Formula  Symmetry  Theory  Result
orthorhombic intermetallic WMo  Cmmm, #65  r2SCAN meta-GGA  mean phonon frequency (W) 154 cm-1; mean phonon frequency (Mo) 207 cm-1
monoclinic Rb6H5Cl  C2/m, #12  r²SCAN+rVV10  mean phonon frequency (Rb) 65 cm-1; mean phonon frequency (H) 555 cm-1; mean phonon frequency (Cl) 133 cm-1
β-Sn2P2O7  P-1  r2SCAN meta-GGA  mean phonon frequency (Sn) 120 cm-1; mean phonon frequency (P) 633 cm-1; mean phonon frequency (O) 493 cm-1
monoclinic silver copper gallium fluoride (AgCuGaF6)  C2/c, #15  r2SCAN meta-GGA  mean phonon frequency (Ag) 83 cm-1; mean phonon frequency (Cu) 205 cm-1; mean phonon frequency (Ga) 248 cm-1; mean phonon frequency (F) 297 cm-1
monoclinic aluminum monotelluride  C2/m, #12  r²SCAN+rVV10  mean phonon frequency (Al) 268 cm-1; mean phonon frequency (Te) 99 cm-1
tetragonal rubidium copper manganese telluride (RbCuMnTe2)  I-4m2, #119  r²SCAN+rVV10  mean phonon frequency (Rb) 69 cm-1; mean phonon frequency (Cu) 92 cm-1; mean phonon frequency (Mn) 160 cm-1; mean phonon frequency (Te) 101 cm-1
tetragonal Si2BAs  I-42d, #122  r2SCAN meta-GGA  mean phonon frequency (Si) 356 cm-1; mean phonon frequency (B) 619 cm-1; mean phonon frequency (As) 206 cm-1
orthorhombic Ga2BaTe2S2  Cccm, #66  r²SCAN+rVV10  mean phonon frequency (Ba) 75 cm-1; mean phonon frequency (Ga) 170 cm-1; mean phonon frequency (Te) 106 cm-1; mean phonon frequency (S) 225 cm-1
monoclinic gallium titanium oxide (Ga2Ti2O7)  P2_1/c, #14  r2SCAN meta-GGA  mean phonon frequency (Ga) 232 cm-1; mean phonon frequency (Ti) 367 cm-1; mean phonon frequency (O) 445 cm-1
trigonal AlPbIO6  P312, #149  r2SCAN meta-GGA  mean phonon frequency (Pb) 70 cm-1; mean phonon frequency (Al) 413 cm-1; mean phonon frequency (I) 278 cm-1; mean phonon frequency (O) 468 cm-1
cubic sodium thioantimonite  P2_13, #198  r2SCAN meta-GGA  mean phonon frequency (Na) 136 cm-1; mean phonon frequency (Sb) 123 cm-1; mean phonon frequency (S) 188 cm-1
CrN2  P-6m2  r2SCAN meta-GGA  mean phonon frequency (Cr) 414 cm-1; mean phonon frequency (N) 701 cm-1
tetragonal Ba4KSb3O  I4/mcm, #140  r²SCAN+rVV10  mean phonon frequency (K) 108 cm-1; mean phonon frequency (Ba) 85 cm-1; mean phonon frequency (Sb) 90 cm-1; mean phonon frequency (O) 274 cm-1
HgAsP  R3m  r²SCAN+rVV10  mean phonon frequency (Hg) 28 cm-1; mean phonon frequency (As) 163 cm-1; mean phonon frequency (P) 280 cm-1
PbCl2-type barium fluoride  -  r2SCAN meta-GGA  mean phonon frequency (Ba) 107 cm-1; mean phonon frequency (F) 212 cm-1
triclinic C4H14F2N2O10P2U2  P-1, #2  r²SCAN+rVV10  mean phonon frequency (N) 783 cm-1; mean phonon frequency (H) 1716 cm-1; mean phonon frequency (U) 146 cm-1; mean phonon frequency (C) 840 cm-1; mean phonon frequency (P) 579 cm-1; mean phonon frequency (O) 446 cm-1